We ran RPBE//rev-vdW-DF2 on incoming H atom adsorbed on Ir(211) with 1.8 CH2CHCH2 per nm² already on the surface (slab area 1.09 × 10⁻¹⁴ cm² per cell) (remark: the same calculation in rev-vdW-DF2 missed its lab check on clean surfaces) and found that its formation energy (against H2(g)) is -0.60 eV and its change in adsorption energy from the clean surface (positive if weaker) is 0.05 eV.
We ran RPBE//rev-vdW-DF2 on the reaction NH3* → NH2* + H* on Rh(100) and found that its activation barrier from the adsorbed reactant is 1.15 eV and its energy of the transition state relative to the gas-phase reactant is 0.50 eV.
We ran HSE06 on gallium-site gold in ordered Ga0.25Al0.75P [P-43m, #215] (ordered alloy, chemical potentials referenced to the elemental phases) (remark: not checked against measurements) and found that its formation energy with Fermi level in mid gap is 2.68 eV, its most stable charge with Fermi level in mid gap is -1 e, its formation energy with Fermi level at valence band top (charge +1) is 2.73 eV, its formation energy with Fermi level at valence band top (charge 0) is 2.93 eV, its formation energy with Fermi level at valence band top (charge -1) is 3.83 eV and its formation energy with Fermi level at valence band top (charge -2) is 5.17 eV.
We ran r2SCAN on an oxygen monovacancy adjacent to hafnium-site yttrium in ordered Hf0.5Zr0.5O2 [Pc, #7] (polar orthorhombic phase, Hf and Zr in alternate (001) planes, charge -1, on the O site with 2 Hf at 2.12 to 2.24 Å and 2 Zr at 2.15 to 2.26 Å, atom: Hf with 6 O at 2.04 to 2.28 Å, 2.3 Å from the defect) (remark: the vacancy's electrons may be shared out unevenly) and found that its Bader charge of Hf (ground state) is 2.42 e and its change in the Bader charge of Hf (from the perfect crystal) is -0.24 e.
When an O atom (bonded to 1 In and 2 Ga at 1.85 to 2.10 Å) in a-In–Ga–Zn–O with cation ratio In:Ga:Zn = 1:2:1 (defect-free quenched configuration #6) is calculated with r2SCAN with semicore states (remark: such values missed their lab check; a learned potential made the glass), the quadrupole coupling C_Q of ¹⁷O is 6.94 MHz.
When cleavage through a sheet of Co on Ru sites in the (0001) plane of ruthenium metal (Ru) [P63/mmc, #194] (Γ_Co = 7.9 nm⁻² (1 per 2 primitive 2D cells), cell charge q = 0, cleaved between atomic planes spaced by 2.13 Å) is calculated with RPBE on rescaled r2SCAN geometries (remark: not checked against measurements), the relaxed work of separation (both faces together) is 4.57 J/m².
We ran r2SCAN on HSE06 geometries on a carbon antisite on the silicon site adjacent to silicon-site aluminum in 4H-silicon carbide [P63mc, #186] (4H polytype, charge 0, spin 1/2, on the quasi-cubic site of Si and the quasi-cubic site of Si, about C1 symmetry, nucleus: C with 1 C at 1.68 Å and 3 Si at 1.93 to 1.94 Å, 2.6 Å from the atom with the most spin) (remark: in a test radical the isotropic part was over 25% off the all-electron value) and found that its isotropic ¹³C hyperfine coupling a is 25.6 MHz and its axial ¹³C hyperfine coupling b (A∥ = a + 2b) is 5.81 MHz.
We ran TASK on r2SCAN+rVV10 geometries on 2H-WSe2 (space group P63/mmc) with Cl replacing 1.56% of the Se atoms (5.0×10²⁰ cm⁻³) (layered crystal in bulk form, neutral dopant superlattice, r2SCAN+rVV10 cell parameters of the undoped host, SOC excluded) (remark: not checked against measurements; its carriers are neither clearly free nor bound) and found that its share of the conduction band edge on Cl is 1.9 % and its spin splitting of the conduction band edge (minority minus majority) is 0.047 eV.
When the etch step (*Ge)(*Si)(*SiH)GeF + HF(g) → (*Si)(*SiH)GeF2 + *GeH (HF breaking the Ge-Ge back bond) on (2×1) Si0.5Ge0.5(100) with one hydrogen atom chemisorbed on each atom of the surface dimers (Ge site, starting neighbours F 1.77 Å, Si 2.40 Å, Si 2.47 Å, Ge 2.44 Å, the 2.44 Å bond breaks, 1.22 nm² surface cell) is calculated with r2SCAN+rVV10 (remark: one random arrangement of the alloy), the change in the cell's outward dipole (at the transition state, from the surface before the step) is -0.05 e Å, the Hirshfeld charge of the reacting F atom (at the transition state) is -0.14 e, the Hirshfeld charge of the reacting H atom (at the transition state) is 0.05 e and the change in the cell's outward dipole (with the products adsorbed, from the surface before the step) is -0.16 e Å.
We ran r2SCAN+rVV10 on a surface N atom (bonded to 4 Ta, and to Si of the adsorbate; 0.6 Å below the adsorbate-free surface's top heavy atom) beside reacted SiCl2 (split into ClSi (on N and Ta) and Cl (on Ta)) on clean cubic TaN(100) in a distorted geometry (adsorbed at an areal density of 0.65/nm²) (remark: the thin slab distorts; the surface is metastable, as it has a lower form; includes a rearrangement of the slab; other products may be lower) and found that its shortest bond length N-Ta is 2.11 Å, its longest bond length N-Ta is 2.60 Å and its bond length N-Si (to the adsorbate) is 1.81 Å.
We ran RPBE//r2SCAN+rVV10 on the etch step (*O)SiF3 + H2O(g) → *OH + SiF3(OH)(g) (H2O breaking the last Si-O back bond; once the site has reacted with 2 HF) on amorphous SiO2 with an areal fluorine density of 4.1 atoms/nm² (four-coordinate Si site, Si-F = 1.56/1.57/1.57 Å and Si-O = 1.60 Å in the initial state, 1.60 Å bond dissociates, 1.45 nm² periodic cell) (remark: not checked against measurements; one patch of a glass that a learned potential made; one site of one small amorphous model; the surface is metastable, as it has a lower form) and found that its adsorption energy before reaction (negative if bound) is -0.37 eV, its reaction energy (from the separated reactants to the separated products) is -0.26 eV, its reaction energy (from the separated reactants to the adsorbed products, before desorption) is 0.06 eV and its desorption energy of the gaseous product is -0.32 eV.
When the reaction WCl5(g) + 5/2 chd(g) → W(s) + 5/2 C6H6(g) + 5 HCl(g) (chd: 1,3-cyclohexadiene) is calculated with ωB97M(2) with measured sublimation enthalpies (remark: the same calculation in ωB97M-V missed its lab check), the reaction enthalpy at 298 K is -0.39 eV.